Formula; Symmetry; Case; Functional; Remark; Result
Sc3YC2S2; P3m1; neutral native C interstitial, 32-atom cell; HSE06; -; calculated ε(lowest unoccupied) − ε(highest occupied) 0.000 eV
GaAl3As4; P3m1; neutral Ga-on-As antisite (site 4 of 4), 32-atom cell; RS-DDH; -; calculated ε(lowest unoccupied) − ε(highest occupied) 0.000 eV
scheelite-type yttrium orthovanadate; -; vanadium-site Pt, 1 in 4; HSE06; -; "calculated ε(lowest unoccupied) − ε(highest occupied) 1.344 eV; total spin magnetic moment of the cell 1 μ_B; largest single-site spin moment (m_max) 0.423 μ_B"
Sn3GeSi2; I-4m2; neutral Sn vacancy (next to 4 Si), 30-atom cell; HSE06; -; calculated ε(lowest unoccupied) − ε(highest occupied) 0.000 eV
AlPSSe3; P1; I substituting for S, 1 in 8; SCAN+rVV10; -; calculated ε(lowest unoccupied) − ε(highest occupied) 0.746 eV
RuCaO4; I4_1; neutral native Ca interstitial, 24-atom cell; AM05; -; calculated ε(lowest unoccupied) − ε(highest occupied) 0.000 eV
ScYN2; R-3m; -; GGA-PBEsol; -; calculated ε(lowest unoccupied) − ε(highest occupied) 0.000 eV
pyrite-type palladium pernitride; -; Pd-site As, 1 in 16; HSE06; -; calculated ε(lowest unoccupied) − ε(highest occupied) 0.000 eV
In2AlP3; P3m1; Mg substituting for In (site 3 of 4), 1 in 16; r2SCAN0; -; calculated ε(lowest unoccupied) − ε(highest occupied) 0.000 eV
NaLiBe2P2; P-3m1; neutral Na vacancy, 54-atom cell; HSE06; -; calculated ε(lowest unoccupied) − ε(highest occupied) 0.000 eV
graphite (C); P63/mmc; -; vdW-DF-C09; -; calculated ε(lowest unoccupied) − ε(highest occupied) 0.000 eV
Al2ScN3; P3m1; neutral Al vacancy (site 2 of 4), 48-atom cell; DSH; -; "calculated ε(lowest unoccupied) − ε(highest occupied) 2.229 eV; total spin magnetic moment of the cell 3 μ_B; largest single-site spin moment (m_max) 0.686 μ_B"
delafossite AgAlO2; R-3m; Ta substituting for Ag, 1 in 7; HISS; -; "calculated ε(lowest unoccupied) − ε(highest occupied) 1.306 eV; total spin magnetic moment of the cell 2 μ_B"
W3MoSe3Te5; Cm; I substituting for Se (site 3 of 3), 1 in 6; HSE06; -; calculated ε(lowest unoccupied) − ε(highest occupied) 0.000 eV
CoTeMoO6; -; neutral Co vacancy in a sheet, 36-atom cell; HSE06; not the ground state; "calculated ε(lowest unoccupied) − ε(highest occupied) 1.444 eV; total spin magnetic moment of the cell 11 μ_B; largest single-site spin moment (m_max) 3.147 μ_B"
CrRb2F5; P4/mmm; neutral F vacancy (5-fold site), 32-atom cell; WC; -; calculated ε(lowest unoccupied) − ε(highest occupied) 0.240 eV
Sn5Ge5Si2; P3m1; -; HSE06; -; calculated ε(lowest unoccupied) − ε(highest occupied) 0.122 eV
La2SrS2F4; I4/mmm; S-site As, 1 in 8; r²SCAN; -; calculated ε(lowest unoccupied) − ε(highest occupied) 0.573 eV
ordered Si0.5Ge0.3125Sn0.1875; P3m1; -; GAM; -; calculated ε(lowest unoccupied) − ε(highest occupied) 0.000 eV
HgCuAgGeTe4; I-4; neutral Te antisite on the Ge site, 32-atom cell; HSE06; -; calculated ε(lowest unoccupied) − ε(highest occupied) 0.187 eV
In7N2PAs4; Imm2; neutral P-on-In antisite (site 1 of 7), 28-atom cell; HSE06; -; calculated ε(lowest unoccupied) − ε(highest occupied) 0.094 eV
ordered In0.625Ga0.375P0.625Sb0.375; P1; -; GGA-PBEsol; -; calculated ε(lowest unoccupied) − ε(highest occupied) 0.000 eV
indium nitride; -; In-site Mn, 6.25% Mn; HSE06; -; "calculated ε(lowest unoccupied) − ε(highest occupied) 0.489 eV; total spin magnetic moment of the cell 4 μ_B; largest single-site spin moment (m_max) 3.588 μ_B"
SiGe; P63mc; Mn substituting for Si (site 1 of 3), 1 in 18; HSE06; doubtful: the moment doesn't fit the electron count, so bands are partly filled on this k-mesh; "calculated ε(lowest unoccupied) − ε(highest occupied) 0.000 eV; total spin magnetic moment of the cell 4 μ_B; largest single-site spin moment (m_max) 4.026 μ_B"
tetragonal WO3; P4/ncc; Lu substituting for W, 1 in 8; WC; -; calculated ε(lowest unoccupied) − ε(highest occupied) 0.000 eV
VCaO2; C2/m; vanadium-site Nb, 1 in 8; GGA-PBEsol; doubtful: the moment doesn't fit the electron count, so bands are partly filled on this k-mesh; calculated ε(lowest unoccupied) − ε(highest occupied) 0.000 eV
ordered Mg0.25Hg0.25Zn0.5Te; I-4; Hg-site Ga, 1 in 4; HSE06; -; calculated ε(lowest unoccupied) − ε(highest occupied) 0.000 eV
ordered AlTe0.25Se0.5S0.25; P3m1; S-site I, 1 in 4; HSE03; -; calculated ε(lowest unoccupied) − ε(highest occupied) 0.000 eV
ordered Mg0.5Zn0.5S; P-4m2; S-site Br, under +1.5% of biaxial strain in the (001) plane, 1 in 16; HSE06; -; calculated ε(lowest unoccupied) − ε(highest occupied) 0.000 eV
ordered Sn0.5Ge0.5Si2N4; I-4; neutral Si antisite on the N site (next to 2 Si), 28-atom cell; B3LYP; -; "calculated ε(lowest unoccupied) − ε(highest occupied) 1.479 eV; total spin magnetic moment of the cell 0.999 μ_B; largest single-site spin moment (m_max) 0.280 μ_B"
In4Ga3N7; R3m; -; GGA-PBEsol; -; calculated ε(lowest unoccupied) − ε(highest occupied) 0.000 eV
geikielite (MgTiO3); R-3; Fe substituting for Ti, 1 in 8; B1WC; -; calculated ε(lowest unoccupied) − ε(highest occupied) 2.587 eV